Computed values

rhombohedral BiVF<sub>6</sub> (space group R-3, No. 148); HSE; formation energy from the elements: -2.92 eV per atom
orthorhombic Cu<sub>2</sub>TiSe<sub>2</sub>Te (space group Imm2, No. 44), +1.5% biaxial strain in the (001) plane; DFT-LDA; directionally averaged hole effective mass (harmonic mean): 0.561 mₑ
CsLi3Ta4S12 (space group Im-3); TPSSh; theoretical band gap: 0.59 eV
monoclinic RbRh<sub>3</sub>O<sub>6</sub> (space group C2/m, No. 12), on the lattice of RbCo3O6; DFT-LDA; magnetic moment per atom: 0.13 μ_B/atom
cubic Rb<sub>3</sub>IrH<sub>6</sub> (space group Fm-3m, No. 225), at 3 GPa; mBJ; absorption edge at α = 10 μm⁻¹: 5.789 eV; reflectance R at λ = 589 nm: 8.256 %; real part of the complex refractive index at 589 nm: 1.806; extinction coefficient k at 589 nm: 0.000; real part of the complex refractive index at 193 nm: 2.837; extinction coefficient k at 193 nm: 1.157
Sc3Ga2N5 (space group I-4m2), -3.6% biaxial strain in the (001) plane, other dimensions held; GGA-PBEsol; directionally averaged hole effective mass (harmonic mean): 0.948 mₑ; energy relative to the unstrained structure: 39.72 meV atom⁻¹; direction-averaged in-plane stress σ<sub>ip</sub> (positive for tension): -14.34 GPa
monoclinic KBi<sub>2</sub>NbSe<sub>6</sub> (space group C2/m, No. 12); r²SCAN; CBM effective mass: 0.69 mₑ
monoclinic PbSi<sub>7</sub>C<sub>2</sub> (space group Cm, No. 8); r2SCAN-L; electronic density of states near the Fermi level (within about 0.2 eV): 0.047 states/eV per atom